AgNb3O8 [Cm] was studied in r²SCAN, where its electrons per atom (filled shells, Ag 4d) equals 9.8, its band centre from the valence band top (filled shells, Ag 4d) equals -1.30 eV, its electrons per atom (filled shells, Nb 4d) equals 2.5, its band centre from the valence band top (filled shells, Nb 4d) equals -4.42 eV, its electrons per atom (filled shells, O 2p) equals 4.8 and its band centre from the valence band top (filled shells, O 2p) equals -3.19 eV.

Within r²SCAN, ZrNb2Ge2 [P4/mbm] is found to have a resistivity times mean free path along worst axis of 35.5 ×10⁻¹⁶ Ω m².

Within r²SCAN, Zr2S [P63/mmc] is found to have a nearest neighbours (Zr–S) of 2.65 Å.

zirconium niobium oxide (Zr3NbO) [Pm-3m, No. 221] was studied in r²SCAN, where its nearest neighbours (Zr–O) equals 2.24 Å and its nearest neighbours (Zr–Nb) equals 3.17 Å.

Within r²SCAN, strontium scandium ruthenium oxide (Sr3ScRu2O9) [P-3m1, No. 164] is found to have a states at the Fermi level per eV per atom of its element (Sr 4d) of 0.020, a states at the Fermi level per eV per atom of its element (Sc 3d) of 0.051, a states at the Fermi level per eV per atom of its element (Ru 4d) of 0.75 and a states at the Fermi level per eV per atom of its element (O 2p) of 0.075.

Within r2SCAN+rVV10, palladium oxide (PdO2) [R-3m, No. 166] is found to have an electrons per atom (filled shells, Pd 4d) of 7.9, a band centre from the valence band top (filled shells, Pd 4d) of -3.73 eV, an electrons per atom (filled shells, O 2p) of 4.7 and a band centre from the valence band top (filled shells, O 2p) of -3.39 eV.

Within r²SCAN, Y3ScIn12 intermetallic [P4/mmm, No. 123] is found to have a plasma frequency of 5.84 eV, a rms Fermi velocity of 8.01 ×10⁵ m/s, a resistivity times mean free path of 12.6 ×10⁻¹⁶ Ω m², a lowest plasma frequency of 5.84 eV, a highest plasma frequency of 5.85 eV and a resistivity times mean free path along best axis of 12.6 ×10⁻¹⁶ Ω m².

Within r2SCAN+rVV10, C5H5CdCl3N4 [P21/c] is found to have an electron mass (at 5° from the normal to the ab plane) of 3.7 m_e, an electron mass (along b) of 4.9 m_e and an electron mass (at 5° from a) of 11 m_e.

CaLa2S2F4 [I4/mmm] was studied in r²SCAN, where its electrons per atom (filled shells, La 5d) equals 1.4, its band centre from the valence band top (filled shells, La 5d) equals -3.35 eV, its electrons per atom (filled shells, La 4f) equals 0.2, its band centre from the valence band top (filled shells, La 4f) equals -2.00 eV, its electrons per atom (filled shells, S 3p) equals 4.6 and its band centre from the valence band top (filled shells, S 3p) equals -1.28 eV.

lanthanum iron carbide (LaFeC2) [P41, No. 76] was studied in r²SCAN, where its log moment slope with log volume equals 1.38 and its hydrostatic bulk modulus equals 136 GPa.

Within HSE06, potassium protactinium plutonium selenide (K3PaPu2Se6) [C2/m, No. 12] is found to have a calculated least direct gap of 0.46 eV.

Within r2SCAN+rVV10, rubidium sodium indium iodide (Rb2Na3InI6) [C2/m, No. 12] is found to have a mean Bader basin volume (Rb) of 29.3 Å³, a mean Bader basin volume (Na) of 10.6 Å³, a mean Bader basin volume (In) of 34.0 Å³ and a mean Bader basin volume (I) of 57.2 Å³.

magnesium nickel silicide (MgNi3Si2) [P63/mmc, No. 194] was studied in r²SCAN, where its width of hyperbolic range equals 0.00 eV and its mean interband ε2 from 800 to 2500 nm equals 24.

Within r²SCAN, MgCuAu4Al2 [R-3m] is found to have an interband ε2 (3 eV) of 8.5 and an interband ε2 (5 eV) of 3.5.

scandium silicide (Sc5Si3) [I4/mcm, No. 140] was studied in r²SCAN, where its nearest neighbours (Si–Si) equals 2.56 Å and its nearest neighbours (Sc–Si) equals 2.75 Å.

Within r²SCAN, palladium platinum silicide (PdPt3Si4) [Pm, No. 6] is found to have a volume of 15.0 Å³/atom.

Within r2SCAN+rVV10, Cs5HgBi2 intermetallic [C2/c, No. 15] is found to have a formation energy of -0.47 eV/atom.

Within r²SCAN, NiZr2S4 [Fd-3m] is found to have an electrons per atom (filled shells, Ni 3d) of 8.9, a band centre from the Fermi level (filled shells, Ni 3d) of -1.11 eV, an electrons per atom (filled shells, Zr 4d) of 2.7, an electrons per atom (filled shells, S 3p) of 4.6 and a band centre from the Fermi level (filled shells, S 3p) of -4.20 eV.

calcium hafnium tantalum arsenide (Ca2HfTaAs4) [P2/m, No. 10] was studied in r²SCAN, where its mean interband ε2 from 800 to 2500 nm equals 12.

Within r²SCAN, CrRh5Pd2 [I4/mmm] is found to have an electrons per atom (filled shells, Cr 3d) of 4.8, a band centre from the Fermi level (filled shells, Cr 3d) of -2.41 eV, an electrons per atom (filled shells, Rh 4d) of 8.2, a band centre from the Fermi level (filled shells, Rh 4d) of -2.93 eV, an electrons per atom (filled shells, Pd 4d) of 9.2 and a band centre from the Fermi level (filled shells, Pd 4d) of -3.13 eV.

Within HSE06, CsCOF3 [P21/c] is found to have a calculated band gap of 8.01 eV.

NiCu4Au [C2/m] was studied in r²SCAN, where its bulk modulus equals 170 GPa.

Within r²SCAN, Ba2Mg7 intermetallic [R-3m, No. 166] is found to have an absorption of a small sphere in water (400 to 700 nm) of 21 μm²/μm³ and an absorption of a small sphere in water (700 to 1350 nm) of 5.0 μm²/μm³.

C10H14B2CdCl4N2O4 [P-1] was studied in r2SCAN+rVV10, where its distance to the next valence band equals 0.01 eV.